Simulation summary

* CuZnHgBSe4 (space group I-4): GGA-PBEsol (remark: doubtful: the gap is so narrow that the bands may be inverted) hole mass (harmonic mean over directions) 0.199 m_e
* TaMnPt6 (space group P4/mmm): PET-OMat-S (machine-learned potential) elastic constant C44 127.6 GPa, Poisson's ratio (Hill average) 0.315, longitudinal speed of sound in a polycrystal 4.340 km/s, transverse speed of sound in a polycrystal 2.257 km/s, elastic Debye temperature 300.9 K
* Cu3CS4 (space group I-42m), uniaxial strain ∥ [001]: +1%: HSE06 hybrid DFT volume 15.6 Å³ per atom
* HgN3 (space group P21/c): r2SCAN+D3(BJ) volume 16.1 Å³ per atom
* Na3TeF (space group Pm-3m), +1.5% (001) biaxial strain, out-of-plane dimension fixed: PBEsol+D3(BJ) hole mass (harmonic mean over directions) 0.750 m_e, energy relative to the unstrained cell 1.831 meV/atom, mean in-plane stress, positive in tension 1.304 GPa
* LaPtPd2Ga2 (space group Cmmm), -1.2% biaxial strain in the (010) plane: r2SCAN meta-GGA density of states within about 0.2 eV of the Fermi level 0.454 states/eV per atom, energy relative to the unstrained cell 4.329 meV/atom, mean in-plane stress, positive in tension -3.156 GPa
* Mg5CoNi2O8 (space group P4/mmm): GGA-PBEsol (remark: not the ground state) formation energy -1.93 eV per atom
* AlB4As3P2 (space group Fmm2): MACE-MPA-0 (machine-learned potential) (remark: doubtful: it includes the strain energy of another functional's geometry) formation energy 0.26 eV per atom
* Ca2BiNbO6 (space group C2/m), uniaxial strain ∥ [010]: -1%: mBEEF hole mass (harmonic mean over directions) 0.513 m_e
* ZrRhPdAg (space group Pmmm): HSE06 hybrid DFT computed band gap 0.00 eV
* Sr2AuGa (space group R3m): MS-B86bl density of states within about 0.2 eV of the Fermi level 0.745 states/eV per atom, mean Fermi velocity 3.888 10⁵ m/s
* BaAgCuAs2 (space group P4/nmm): GGA-PBEsol computed band gap 0.00 eV
* ZrTaC2 (space group P-3m1): r2SCAN meta-GGA elastic constant C33 533.1 GPa, elastic constant C44 224.2 GPa, Poisson's ratio (Hill average) 0.205, longitudinal speed of sound in a polycrystal 7.371 km/s, transverse speed of sound in a polycrystal 4.491 km/s, elastic Debye temperature 644.7 K
* Ga2Al4P5As (space group P3m1), (0001) in-plane biaxial strain of -1.5%: r2SCAN+D3(BJ) energy relative to the unstrained cell 6.190 meV/atom, mean in-plane stress, positive in tension -3.198 GPa
* BaSrPt (space group P4/nmm): PET-MAD-S 1.6 (machine-learned potential) shear modulus (Hill average) 7.11 GPa, Young's modulus (Hill average) 19.87 GPa, elastic constant C11 42.92 GPa, elastic constant C12 20.26 GPa, elastic constant C13 29.87 GPa, elastic constant C33 51.47 GPa
* MgPd4Zn4 (space group I4/mmm): r2SCAN meta-GGA formation energy -0.46 eV per atom
* FeCoSi (space group P3m1), (11-20) in-plane biaxial strain of +2%: WC density of states within about 0.2 eV of the Fermi level 0.648 states/eV per atom, spin polarisation near the Fermi level -16.06 %, largest spin moment on one atom 2.599 μB
* Al2W2O7 (space group C2/m): HSE03 volume 10.9 Å³ per atom
* ScSbSe3, nanosheet, isotropic in-plane strain of +0.8%: r2SCAN meta-GGA (remark: doubtful) ionization potential 6.57 eV
* CsHTe (space group P2_1/m): DD-r2SCANH computed band gap 4.40 eV
* HfV2N2 (space group Immm): PBEsol+DMFT computed band gap 0.00 eV
* Zr3Ta4C7 (space group R3m), -4.5% (0001) biaxial strain, out-of-plane dimension fixed: MACE-MPA-0 (machine-learned potential) energy relative to the unstrained cell 128.1 meV/atom, mean in-plane stress, positive in tension -42.02 GPa
* CsLaS2 (space group R-3m): r2SCAN meta-GGA lattice constant a 4.334 Å, lattice constant c 24.25 Å, density 4.242 g/cm³, mean distance to the nearest neighbour 3.083 Å, shortest distance from La to its first shell of neighbours 2.925 Å, longest distance from La to its first shell of neighbours 2.925 Å [experiment: a = 4.306, c = 24.08 Å (α-NaFeO2 type, X-ray diffraction)]
* Sc3InGa2Al4Sb10 (space group C2): HSE06 hybrid DFT formation energy -0.34 eV per atom
* Ba4AgP (space group P2/m): GGA-PBEsol formation energy -0.43 eV per atom
* RbCuF6 (space group R-3), constrained to the CsCuF6 lattice: B1WC computed band gap 2.37 eV
* Zr2Ag (space group I4/mmm): DFT-LDA density of states within about 0.2 eV of the Fermi level 0.684 states/eV per atom, mean Fermi velocity 3.919 10⁵ m/s
* CdTiN2 (space group P3m1): PET-OMat-S (machine-learned potential) volume 12.4 Å³ per atom
* TaNb2VN4 (space group Pmm2), +3% (001) biaxial strain, out-of-plane dimension fixed: r2SCAN meta-GGA energy relative to the unstrained cell 45.99 meV/atom, mean in-plane stress, positive in tension 22.56 GPa
* Sb4S3Se2Te (space group P3m1), +1.5% uniaxial strain along [1-100], other dimensions held: GW (G0W0 from HSE06) computed band gap 0.71 eV
* Pb2SiC (space group R3m): GGA-PBEsol volume 21.2 Å³ per atom
* AsSb2Se4 (space group R-3m): optB86b-vdW (remark: doubtful: it includes the strain energy of another functional's geometry) formation energy -0.14 eV per atom